Crystal  Space group  System  Theory  Result  experiment
BaCdO2  P3221  -  DFT (r2SCAN)  ρ 5.97 g/cc; ΔE vs. competing phases 65 meV atom⁻¹; cohesive energy per atom 4.19 eV per atom  -
rock-salt BaO  Fm-3m  no spin  r2SCAN+rVV10  ρ 6.06 g/cc; cohesive energy per atom 5.37 eV per atom  BaO (Fm-3m): cohesive energy 983 kJ/mol (298.15 K, enthalpy of atomisation at 298 K); BaO (rock salt, Fm-3m): density 5.992 g/cm³ (298 K, X-ray density)
Cd16Ge15As32Te  P-4  -  HSEsol  ρ 5.60 g/cc; ΔE vs. competing phases 47 meV atom⁻¹  -
LaPtN  No. 139  -  r2SCAN+rVV10  ρ 10.53 g/cc; ΔE vs. competing phases 112 meV atom⁻¹; cohesive energy per atom 6.21 eV per atom; density of states at the Fermi level 0.06 per eV per atom  -